Computed values

Q: What does PET-OMAD-S (machine-learned potential) give for Sc2YLa3Se3S3 (space group Cm) (lattice fixed to that of La3YLu2Se3S3) (remark: without LO-TO splitting)?
A: The highest phonon wavenumber at q = 0 (without LO–TO splitting) is 279 cm⁻¹.

Task: estimate the HSE06 result for AlMoW4 (space group P4/mmm).
Answer: heat of formation 0.12 eV/atom

Q: What does HSE06 give for Ga2AlP2As (space group Imm2)?
A: The computed band-gap energy is 2.19 eV.

Task: estimate the PBEsol result for Ni3SrSi2 (space group P6/mmm).
Answer: single-crystal elastic constant C33 245.7 GPa, single-crystal elastic constant C44 86.79 GPa, ħω_p (directional average) 5.158 eV, ab-plane unscreened plasma frequency 4.075 eV, Drude ħω_p (c-axis component) 6.826 eV and ρ × λ (directional average) 9.705 10⁻¹⁶ Ω m²

Q: What does AM05 give for AgTi3N (space group P6_3/mmc)?
A: The density of states within about 0.2 eV of the Fermi energy is 0.870 states/eV per atom.

Task: estimate the r²SCAN result for Rh2PdAuNi4Ge4 (space group I4mm).
Answer: V/N 13.4 Å3/atom

Task: estimate the r²SCAN result for Al6Ti3Zr2Hf (space group C2/m).
Answer: V/N 17.6 Å3/atom

Task: estimate the PBEsol+SOC result for MgPo (space group F-43m).
Answer: single-crystal elastic constant C44 11.88 GPa, Poisson's ratio (Voigt–Reuss–Hill average) 0.367, polycrystalline P-wave velocity 2.769 km/s, aggregate shear-wave velocity V_S 1.268 km/s and Debye characteristic temperature from elastic data 127.9 K

Task: estimate the LDA result for W2Ti2CN (space group Imm2).
Answer: V/N 11.9 Å3/atom

Task: estimate the PBEsol result for ordered Mg0.25Cd0.75Se (space group C2/m).
Answer: density of states within about 0.2 eV of the Fermi energy 0.147 states/eV per atom

Task: estimate the HSE06 result for GaPdO2 (space group P6_3/mmc).
Answer: density of states within about 0.2 eV of the Fermi energy 0.080 states/eV per atom

Task: estimate the SCAN0 result for In2Ga2Al2SbAs5 (space group P1) (remark: doubtful: it includes the strain energy of another functional's geometry).
Answer: InGaAlAs3–InGaAlSb3 mixing energy (Cc endmembers as reference) 8.592 meV atom⁻¹

Task: estimate the r²SCAN+rVV10 result for RhNiIn2 (space group P4/mmm).
Answer: V/N 15.7 Å3/atom

Q: What does HSE06 give for ordered Ba0.5Sr0.5TeO4 (space group R-3)?
A: The single-crystal elastic constant C33 is 35.94 GPa, the single-crystal elastic constant C44 is 24.97 GPa, the Poisson's ratio (Voigt–Reuss–Hill average) is 0.353, the polycrystalline P-wave velocity is 3.255 km/s, the aggregate shear-wave velocity V_S is 1.550 km/s and the Debye characteristic temperature from elastic data is 200.1 K.

Task: estimate the PBEsol result for ordered In0.25Al0.75Sb (space group Pmm2) (+0.8% [100] uniaxial strain) (remark: doubtful).
Answer: orientationally averaged electronic relative permittivity ε_r,∞ 13.11 and mean long-wavelength refractive index 3.621

Q: What does PET-OMAD-S (machine-learned potential) give for NbTaAsN (space group Pc) (remark: without LO-TO splitting)?
A: The highest phonon wavenumber at q = 0 (without LO–TO splitting) is 769 cm⁻¹.

Q: What does HSE06 give for Cs2SrPbCl6 (space group Fm-3m) (on the lattice of Cs2SrCdCl6)?
A: The computed band-gap energy is 5.19 eV.

Task: estimate the HSE06 result for ZnBeSi2P4 (space group I-4).
Answer: computed band-gap energy 1.98 eV

Q: What does PBEsol give for TlK2Cl3 (space group Immm) (ε_biax = +1% in the (100) plane) (remark: without LO-TO splitting)?
A: The highest phonon wavenumber at q = 0 (without LO–TO splitting) is 142 cm⁻¹.

Q: What does PBEsol give for Cu3Ba2S5 (space group Cmmm) (ε_biax = +1% in the (001) plane)?
A: The density of states within about 0.2 eV of the Fermi energy is 0.347 states/eV per atom, the E_strained − E_unstrained is 2.516 meV atom⁻¹ and the avg. in-plane stress (+ = tension) is 1.758 GPa.

Task: estimate the HSEsol result for TlLiS (space group P3m1).
Answer: computed lowest direct band-gap energy E_dir 2.478 eV

Task: estimate the PET-OMAD-S (machine-learned potential) result for Mg6CdZn2W3 (space group Fmmm) (remark: without LO-TO splitting).
Answer: highest phonon wavenumber at q = 0 (without LO–TO splitting) 357 cm⁻¹

Q: What does HSE06 give for Zn2AgCu (space group Fm-3m)?
A: The computed band-gap energy is 0.00 eV.

Q: What does LAK give for Rh3IrYCa (space group R3m)?
A: The density of states within about 0.2 eV of the Fermi energy is 0.778 states/eV per atom.

Task: estimate the revTPSS result for Cu2TiCaGe (space group I-4m2) (lattice fixed to that of CaTiIr2Ge).
Answer: density of states within about 0.2 eV of the Fermi energy 0.554 states/eV per atom

Q: What does PBEsol give for CoCuAl2 (space group Fm-3m)?
A: The bulk resistivity at room temperature is 9.8 micro-ohm cm.

Task: estimate the r²SCAN result for Bi2CsF7 (space group Cmmm) (remark: without LO-TO splitting).
Answer: highest phonon wavenumber at q = 0 (without LO–TO splitting) 451 cm⁻¹

Q: What does PBEsol give for SnMn2 (space group I4/mmm)?
A: The heat of formation is 0.23 eV/atom.

Q: What does PBEsol give for ordered In0.25Al0.75Sb0.5As0.5 (space group Amm2)?
A: The G_Hill is 30.09 GPa, the Young's modulus (Voigt–Reuss–Hill average) is 76.93 GPa, the Poisson's ratio (Voigt–Reuss–Hill average) is 0.278, the calculated Vickers hardness (empirical relation) is 4.543 GPa and the polycrystalline P-wave velocity is 4.662 km/s.

Task: estimate the PBEsol result for Ge3As4 (space group I-43d) (lattice fixed to that of Zr3As4).
Answer: density of states within about 0.4 eV of the Fermi energy 0.456 states/eV per atom

Q: What does r²SCAN give for InAgCl4 (space group I-4) (under 3 GPa)?
A: The dilatation ΔV/V is -17.01 %.

Q: What does r²SCAN give for SnZrBa2O6 (space group Fm-3m) (under 4.5 GPa)?
A: The lowest optical phonon frequency at Γ (imaginary shown as negative) is 75.75 cm⁻¹, the orientationally averaged electronic relative permittivity ε_r,∞ is 4.261, the mean long-wavelength refractive index is 2.064 and the birefringence (n_e − n_o) is 0.000.